Simulation summary

formula, symmetry, system, theory, remark, specific surface energy [J m⁻²]
TaW2Si6, "I4/mmm, No. 139", (001) slab, r2SCAN, -, 2.47
IrPS, "P213, No. 198", (111) slab, r²SCAN+rVV10, may be polar, 2.41
BaGeAs2, "I-42d, No. 122", (102) slab, r2SCAN, -, 0.54
MgZnSe2, Pmn21, (100) surface, r²SCAN+rVV10, -, 0.58
LaZnO, R-3m, (0001) surface, r2SCAN, -, 0.99
K2Cu3Se3, "Cmcm, No. 63", (021) slab, r²SCAN+rVV10, -, 0.26
VWTc2, Fm-3m, (331) surface, PBEsol, -, 3.35
Ta2NbVIr4Ge4, "I-42m, No. 121", (112) slab, r2SCAN, may be polar, 2.13
ZnGaAlO4, "Imma, No. 74", (103) slab, r2SCAN, may be polar, 1.73
TlVCl6, "C2/c, No. 15", (133) slab, r²SCAN+rVV10, -, 0.20
LiCd3, Pm-3m, (211) surface, LDA, -, 0.79
CsKAs, "P4/mbm, No. 127", (111) slab, r²SCAN+rVV10, perhaps lowered by a distortion, 0.30